Li2PNO2 (Cmc2_1) (+2% equibiaxial strain in (010)) was studied in DFT (PBEsol), where its average electron effective mass equals 0.58 m₀.
In2Ga3B3N8 (Pm) was studied in DFT (PBEsol), where its average electron effective mass equals 0.26 m₀.
Within DFT (PBEsol), BaCaHf2O6 (P4/mmm) is found to have an average electron effective mass of 0.47 m₀.
K3Sb2Cl9 (P321) (-3% equibiaxial strain in (0001)) was studied in DFT (PBEsol), where its average electron effective mass equals 0.93 m₀.
Within AM05, CsPbIF2 (P4/mmm) is found to have an average electron effective mass of 0.23 m₀.
MgZn3S2Se2 (P3m1) (+2% uniaxial strain along [1-100]) was studied in optB88-vdW, where its average electron effective mass equals 0.16 m₀.
Within DFT (PBE), BaCaMg4P4 (P2/m) is found to have an average electron effective mass of 0.37 m₀.
Bi2Sb2Se3STe2 (Cm) was studied in DFT-LDA, where its average electron effective mass equals 0.13 m₀.
Within DFT (PBE), LiLu4AlSe8 (F-43m) (+2.4% biaxial strain in the (110) plane) is found to have an average electron effective mass of 0.25 m₀.
CsPbI3 (Pm-3m) (on the lattice of CsPbBr3) was studied in DFT (PBE), where its average electron effective mass equals 0.11 m₀.
Within r²SCAN+D4, CuTe2Cl (P2_1/c) is found to have an average electron effective mass of 0.57 m₀.
Within PBE+D3(BJ), Al3P2As (Imm2) (at the lattice parameters of Ga3P2As) (remark: doubtful) is found to have an average electron effective mass of 0.32 m₀.
Within DFT (PBE), RbInClBr (P4mm) is found to have an average electron effective mass of 0.32 m₀.
Within GFN1-xTB (tight binding), W2MoS5Se (Cm) (+2% uniaxial deformation along [010], cell otherwise fixed) (remark: doubtful) is found to have an average electron effective mass of 0.83 m₀.
Within GFN1-xTB (tight binding), PbSi2N4 (P2_1/m) is found to have an average electron effective mass of 0.62 m₀.
Within revPBE, HfSi3O8 (P2/m) (at the lattice parameters of GeSi3O8) is found to have an average electron effective mass of 0.82 m₀.
Within DFT (PBE), Sc2Ni2SnTe (R3m) (remark: doubtful: the gap is so narrow that the bands may be inverted) is found to have an average electron effective mass of 0.75 m₀.
CdZnTiSe4 (I-4) was studied in DFT (PBEsol) (remark: doubtful), where its average electron effective mass equals 0.81 m₀.
Within r2SCAN meta-GGA, Ga2TeSe (P3m1) is found to have an average electron effective mass of 0.14 m₀.
Within rSCAN, SrIn2Se4 (Cccm) is found to have an average electron effective mass of 0.23 m₀.
Within DFT (PBEsol), Pb2SnTiO6 (Fm-3m) (-1.5% equibiaxial strain in (001)) is found to have an average electron effective mass of 0.27 m₀.
Within SCAN, an atomically thin sheet of In4Se3S (+0.8% in-plane biaxial strain) is found to have an average electron effective mass of 0.21 m₀.
Within r²SCAN+D3(BJ), a sheet of Sb2Te3 is found to have an average electron effective mass of 0.11 m₀.
MgCdGe2O4 (Pm) was studied in r2SCAN meta-GGA (remark: doubtful), where its average electron effective mass equals 0.54 m₀.